Calculated properties

According to r2SCAN + SOC, GaSnSbO6 (P-31c) has a hole-band spin splitting of 0.00 meV, a valence-band spin-splitting constant of 0.00 eV Å, a spin splitting Δ_CB of 0.00 meV and a CB spin-splitting coefficient α of 0.00 eV Å.

At the r2SCAN+rVV10 shifted to the HSE06 gap level, the rubidium titanium bromide RbTiBr5 (Imm2) shows a photon energy hν at the 1 per micron onset of direct absorption of 3.02 eV, a calculated optical absorption onset relative to E_g of 0.10 eV, a photon energy hν at the 10 per micron onset of direct absorption of 3.24 eV, an optical absorption coefficient for vertical transitions at a wavelength of 589 nm of 0.00 per μm and an ideal solar cell efficiency for a 0.5 μm thick absorber with direct absorption only of 4.3 %.

At the r2SCAN+rVV10 level, intermetallic Cs3K2AuBi2 (R-3m) shows a mean Cs Bader volume of 40.9 Å^3, a mean K Bader volume of 25.0 Å^3, a mean Au Bader volume of 35.9 Å^3 and a mean Bi Bader volume of 62.7 Å^3.

According to r2SCAN shifted to the HSE06 gap, the calcium zirconium sulfide Ca6ZrS8 (Fm-3m) has a photon energy hν at the 10 per micron onset of direct absorption of 3.69 eV, an optical absorption coefficient for vertical transitions at a wavelength of 589 nm of 0.00 per μm and an ideal solar cell efficiency for a 0.5 μm thick absorber with direct absorption only of 3.0 %.

According to r2SCAN+rVV10, the mercury protactinium tin iodide HgPaSnI6 (P-31c) has an energy above the hull (EAH) of 58 meV atom⁻¹, a crystal binding energy relative to isolated atoms of 2.94 eV atom⁻¹, a ρ_calc of 5.20 g/cm^3 and a formation energy with SOC of -0.717 eV atom⁻¹.

According to DFT (r2SCAN), the lutetium iridium germanide Lu5Ir4Ge10 (P4/mbm) has a DOS at the Fermi level of 0.33 per eV per atom.

At the DFT (r2SCAN) level, Sc4GeS2 (Cmcm) shows an unscreened Drude plasma frequency ħω_p of 2.41 eV, a minimum Drude plasma frequency over polarization directions of 1.98 eV, a lowest-energy plasmon of 17.48 eV, a solar absorptivity of the opaque material of 52 %, a luminous transmittance T_lum for a 10 nm thin film of 37 % and a width of the photon-energy range with hyperbolic dispersion of 0.00 eV.

At the r2SCAN shifted to the HSE06 gap level, the cesium titanium oxide Cs2Ti2O5 (C2/m) shows a photon energy hν at the 1 per micron onset of direct absorption of 5.18 eV, a calculated optical absorption onset relative to E_g of 0.01 eV, a photon energy hν at the 10 per micron onset of direct absorption of 5.52 eV, an optical absorption coefficient for vertical transitions at a wavelength of 589 nm of 0.00 per μm and an ideal solar cell efficiency for a 0.5 μm thick absorber with direct absorption only of 0.0 %.

According to DFT (r2SCAN), intermetallic Y3Ru3InGa8 (Pm-3m) has an E_form of -0.63 eV atom⁻¹.

At the DFT (r2SCAN) level, Ti2Rh (I4/mmm) shows a real part of the dielectric function at 633 nm of 6.5 and an Im(ε) at 633 nm of 36.

According to r2SCAN+U, Cd2FeGeO4 (P1) has a band-gap shift per unit pressure of 12.8 meV/GPa, a calculated derivative of the band gap with respect to ln V of -1.07 eV, a calculated volume deformation potential of the minimum direct band gap of -3.58 eV, a d ln M/d ln V of 0.03 and a K of 83.3 GPa.

At the r2SCAN+U level, the lithium iron aluminum oxide Li3FeAl2O6 (C2/m) shows a mean Li Bader volume of 2.9 Å^3, a mean Fe Bader volume of 7.2 Å^3, a mean Al Bader volume of 3.1 Å^3 and a mean O Bader volume of 13.1 Å^3.

At the r2SCAN+U level, the chromium zirconium oxide CrZrO4 (P2/c) shows a CBM effective mass of 3.40 m₀.

According to DFT (r2SCAN), LaMn2Al10 (Cmcm) has a La-5d N(E_F) per eV per La atom of 0.47, a La-4f N(E_F) per eV per La atom of 0.11, a Mn-3d N(E_F) per eV per Mn atom of 0.83 and an Al-3p N(E_F) per eV per Al atom of 0.18.

According to DFT (r2SCAN), CsHg(NO3)Cl2 (P63/mmc) has a second-order elastic constant C11 of 33.1 GPa, a second-order elastic constant C12 of 16.2 GPa, a second-order elastic constant C13 of 9.7 GPa, a second-order elastic constant C33 of 14.6 GPa and a second-order elastic constant C44 of 4.9 GPa.

According to DFT (r2SCAN), Sc4Ru2CuAl (R-3m) has a DOS at the Fermi level of 0.51 per eV per atom.

According to DFT (r2SCAN), intermetallic YSc2Ga2 (P4/mbm) has an E_form of -0.54 eV atom⁻¹.

According to r2SCAN + SOC, In2HfBr5Cl (I4mm) has a hole-band spin splitting of 29 meV, a valence-band spin-splitting constant of 0.30 eV Å, a conduction-band split-off energy of 0.25 eV and a spin splitting Δ_CB of 0.00 meV.

At the DFT (r2SCAN) level, intermetallic La3CoSn (Pm-3m) shows a G of 25.0 GPa, a modulus of elasticity in tension of 64.7 GPa, a Poisson ratio (ν) of 0.29, a ρ_calc of 6.69 g/cm^3, a K of 52.5 GPa and a universal elastic anisotropy (A_U) of 0.85.

According to r2SCAN+rVV10, the potassium chromium telluride KCr5Te8 (C2/m) has a magnetic polarization J of 0.46 T and a spin polarization P at the Fermi energy of 98 %.

According to r2SCAN+U, the lithium strontium vanadium fluoride LiSrVF6 (P312) has an energy above the hull (EAH) of 10 meV atom⁻¹ and a ρ_calc of 3.52 g/cm^3.

According to r2SCAN+rVV10, intermetallic Ca6PdBi2 (P-62m) has a modulus of the bismuth nuclear quadrupole coupling e²Qq/h of 23.8 MHz and a Bi NQR frequency ν_NQR (highest line) of 3.97 MHz.

At the DFT (r2SCAN) level, the calcium titanium tantalum nitride Ca2TiTaN4 (P2/m) shows an E_form of -1.56 eV atom⁻¹.

At the DFT (r2SCAN) level, the potassium lithium iridium fluoride K2LiIrF6 (Fm-3m) shows a density of states effective mass for electrons of 5.8 m₀, an effective density of states in the conduction band at 300 K of 3.5e+20 per cm³, an energy separation between the two lowest conduction bands of 0.33 eV, a m_h of 6.6 m₀, a hole DOS mass m_dh of 24 m₀ and a hole effective density of states (Nv) at 300 K of 2.9e+21 per cm³.